Calculated properties

r²SCAN+rVV10 run on TiTaAl2 in P2/m finished: enthalpy of formation = -0.14 eV per atom
RPBE run on monoclinic ordered Ge0.5Si2.5N4 in Pm finished: average electron effective mass = 0.48 m_e
PBEsol run on orthorhombic intermetallic MnFeNi2 in Pmmm, sheared by +2.25% between the [001] and [010] axes finished: density of electronic states g(E) within roughly 0.4 eV on either side of the Fermi level = 0.964 states/eV per atom, largest atomic spin magnetic moment = 2.842 μB, energy relative to the unstrained structure = 2.682 meV/atom, shear stress = 3.514 GPa
PBEsol run on monoclinic intermetallic Pt4Pd in C2/m, -0.5% biaxial strain parallel to (001) finished: lattice constant a = 9.124 Å, lattice parameter b = 2.750 Å, c lattice constant = 6.784 Å, volumetric mass density = 19.81 g/cm3, average nearest-neighbor distance = 2.741 Å, min. Pt–1NN distance = 2.741 Å
PBEsol run on tetragonal intermetallic Na4MgAu in I422, -1.5% biaxial strain parallel to (110) finished: εzz (z normal to the (110) plane) = 1.023 %
MACE-MPA-0 (machine-learned potential) run on trigonal Cu2MgO4Si in P-3m1 finished: cell volume per atom = 10.9 Å³ per atom
PBE run on Ta2Mo in P-3m1 finished: density of electronic states g(E) within roughly 0.2 eV on either side of the Fermi level = 0.946 states/eV per atom, mean carrier speed at the Fermi energy = 4.569 10⁵ m/s
PBEsol run on β-Y2Si2O7 in C2/m, +1.5% biaxial strain in the (100) plane finished: theoretical Eg (direct) = 4.800 eV
PBEsol run on orthorhombic indium aluminum arsenide (InAl5As6) in Pmm2 finished: longitudinal wave speed cL in a polycrystal = 5.387 km s⁻¹, polycrystalline shear wave velocity = 3.011 km s⁻¹, θD from elastic constants = 347.8 K
AM05 run on orthorhombic ordered Sn0.25Ge0.25Si0.5O2 in Imm2 finished: theoretical Eg (direct) = 2.340 eV
PBE+U run on CdNiF4 in I4/mcm finished: theoretical k-mesh bandgap (can be wider than the actual bandgap, values under 0.1 eV given as 0) = 3.23 eV
r2SCAN run on tetragonal BCd3N3 in P4/mmm, uniaxially strained by -1% along [100] finished: density of electronic states g(E) within roughly 0.2 eV on either side of the Fermi level = 0.076 states/eV per atom, energy relative to the unstrained structure = 0.699 meV/atom, uniaxial stress (tension positive) = -1.635 GPa